Computed values

With HSE06, we obtain for TiPmSbO6 (P312) (remark: 4f levels left out) a computed smallest direct band-gap energy Eg,dir of 4.88 eV and a computed electronic band gap Eg with SOC included of 4.67 eV.